First-principles data

[r2SCAN+rVV10 shifted to the HSE06 gap] MgBaS2 [#63]: direct-transition absorption onset at α = 1 × 10⁴ cm⁻¹ = 4.14 eV, computed excess of the optical onset over the energy gap = 0.92 eV, direct-transition absorption onset at α = 10 × 10⁴ cm⁻¹ = 4.80 eV, direct-transition absorption coefficient α(589 nm) = 0.00 per μm, ideal PCE at 0.5 μm absorber thickness (direct transitions only) = 0.1 %
[r2SCAN] HgAg2GeO4 [#42]: average Bader charge of Ag = 0.64 e, average Bader charge of Hg = 1.01 e, average Bader charge of Ge = 2.41 e, average Bader charge of O = -1.17 e
[r2SCAN] Ir7Rh2 [#162]: bulk modulus B = 358 GPa
[r2SCAN] Sn2Rh9Ta [#123]: imaginary dielectric function ε_2 (interband only) at 3 eV = 21, imaginary dielectric function ε_2 (interband only) at 5 eV = 8.0
[r2SCAN] Au3Ca5 [#193]: plasma energy = 3.14 eV, Fermi velocity v_F (rms) = 4.10 ×10⁵ m/s, resistivity–mean free path product (ρλ) = 23.3 ×10⁻¹⁶ Ω m², ħω_p,min = 2.98 eV, largest intraband plasma frequency = 3.45 eV, ρ_0λ along the best axis = 18.6 ×10⁻¹⁶ Ω m²
[r2SCAN] Al3Fe5 [#229]: reflectivity for light of wavelength 450 nm = 44 %, reflectivity for light of wavelength 550 nm = 47 %, reflectivity for light of wavelength 633 nm = 51 %, reflectivity for light of wavelength 650 nm = 53 %
[r2SCAN] AgCu3Y4 [#47]: colour parameter L* = 69, CIELAB a* (+ red, − green) = 3, colour coordinate b* = 6, C* (CIELAB color) = 7
[r2SCAN] Pt4La2GeSi3 [#115]: colour parameter L* = 72, CIELAB a* (+ red, − green) = 8, colour coordinate b* = 3, C* (CIELAB color) = 9
[r2SCAN] Zr6InGa [Pm-3]: average Bader charge of Zr = 0.54 e, average Bader charge of In = -1.61 e, average Bader charge of Ga = -1.62 e
[r2SCAN] Sn2IrBaGe [#107]: absorption cross section per particle volume (C_abs/V) for a small sphere immersed in water, 400 to 700 nm = 17 μm²/μm³, absorption cross section per particle volume (C_abs/V) for a small sphere immersed in water, 700 to 1350 nm = 4.9 μm²/μm³
[r2SCAN+U] CoNiSrF6 [#163]: mean Sr Bader volume = 17.6 Å3, mean Ni Bader volume = 8.8 Å3, mean Co Bader volume = 9.2 Å3, mean F Bader volume = 15.2 Å3
[r2SCAN+U+rVV10 shifted to the HSE06 gap] MnCsBr2Cl [#123]: direct-transition absorption onset at α = 1 × 10⁴ cm⁻¹ = 4.84 eV, computed excess of the optical onset over the energy gap = 0.42 eV, direct-transition absorption onset at α = 10 × 10⁴ cm⁻¹ = 5.15 eV, direct-transition absorption coefficient α(589 nm) = 0.00 per μm, ideal PCE at 0.5 μm absorber thickness (direct transitions only) = 0.0 %
[r2SCAN] Y3Ir2PtIn3 [P-62m]: shear modulus G = 35.6 GPa, tensile modulus = 96.9 GPa, negative ratio of transverse to axial strain = 0.36, mass per unit volume = 10.3 g/cm^3, inverse volume compressibility = 117 GPa, universal anisotropy index A^U = 0.64
[r2SCAN+rVV10] BaGeSe3 [Cmce]: a-axis electron effective mass = 0.067 m0, conduction-band effective mass along c = 0.69 m0, electron m* (∥ b) = 1.0 m0
[r2SCAN] Y2RhAs2 [P63/mmc]: imaginary dielectric function ε_2 (interband only) at 0.5 eV = 23, imaginary dielectric function ε_2 (interband only) at 0.75 eV = 22, imaginary dielectric function ε_2 (interband only) at 1 eV = 26, imaginary dielectric function ε_2 (interband only) at 1.25 eV = 19, imaginary dielectric function ε_2 (interband only) at 1.5 eV = 17, imaginary dielectric function ε_2 (interband only) at 2 eV = 8.6
[r2SCAN] PdIrCo2 [#123]: ε′(633 nm) = -13, absorptive part ε_2 of the complex permittivity for 633 nm light = 25
[r2SCAN+rVV10] Sb2Se [P-3m1]: imaginary dielectric function ε_2 (interband only) at 0.5 eV = 30, imaginary dielectric function ε_2 (interband only) at 0.75 eV = 28, imaginary dielectric function ε_2 (interband only) at 1 eV = 22, imaginary dielectric function ε_2 (interband only) at 1.25 eV = 20, imaginary dielectric function ε_2 (interband only) at 1.5 eV = 24, imaginary dielectric function ε_2 (interband only) at 2 eV = 37
[r2SCAN] ZrUK2S4 [#10]: shortest Zr–S bond length = 2.65 Å, shortest U–S bond length = 2.78 Å, shortest K–S bond length = 3.09 Å
[r2SCAN] NaLi3BaB6O12 [R-3]: mean Na Bader volume = 8.1 Å3, mean Li Bader volume = 3.1 Å3, mean Ba Bader volume = 25.7 Å3, mean B Bader volume = 1.4 Å3, mean O Bader volume = 15.5 Å3
[r2SCAN] SnPtNi4 [#191]: ε′(633 nm) = -7.0, absorptive part ε_2 of the complex permittivity for 633 nm light = 21
[HSE06] Cd2Na2Se2S [#12]: computed VBM–CBM gap = 2.20 eV
[r2SCAN+rVV10] Sr(OH)I·4H2O [P-1]: average volume per atom = 10.9 Å³/atom
[r2SCAN] PdHfF6 [R-3]: stiffness coefficient c15 = -6.0 GPa
[r2SCAN] Nb4Li2O11 [#15]: valence-band separation E_v1 − E_v2 = 0.00 eV